adsorbate-free Mo(110), surface Mo atom (bonded to 10 Mo, and to O of the adsorbate; 0.1 Å above the adsorbate-free surface's top heavy atom; one of 3 alike) beside intact adsorbed acetic acid, adsorbate coverage of 0.89 per nm² / r²SCAN on r²SCAN+rVV10 geometries / initial-state Bader charge of Mo (no core hole) 0.20 e / Bader charge on core-ionised Mo, counting the hole's positive charge -0.23 e / range of initial-state Mo 3d5/2 core-level shifts among like atoms (max − min) 0.08 eV